First-principles data

| Crystal | Case | Theory | Remark | Result |
|---|---|---|---|---|
| MoCp2 adsorbed on Mo/Si-terminated tetragonal MoSi2(110) | - | RPBE//rev-vdW-DF2 | the same calculation in rev-vdW-DF2 missed its lab check | formation energy referenced to solid Mo and gas-phase CH4 and H2 12.77 eV |
| atomic O coadsorbed with Cp on Rh(111) (Cp preadsorbed at 1.9 per nm²) | 1.57 nm² of surface per periodic cell | RPBE//rev-vdW-DF2 | the same calculation in rev-vdW-DF2 missed its lab check on clean surfaces | formation energy referenced to gas-phase H2O and H2 0.67 eV |
| isolated surface vacancy on fcc-Ir(111) | larger 150-site slab cell, bulk-terminated surface | DFT (PBEsol) | not checked against measurements | E_f (relative to bulk) 1.95 eV |
| H* on Mo(110) with 5.3 pre-adsorbed H* per nm² | 1.12 nm² of surface per periodic cell | r²SCAN+rVV10//rev-vdW-DF2 | the same calculation in rev-vdW-DF2 missed its lab check on clean surfaces | H2(g)-referenced formation energy -1.00 eV; ΔΔE_ads vs. clean surface (positive = weaker binding) -0.18 eV |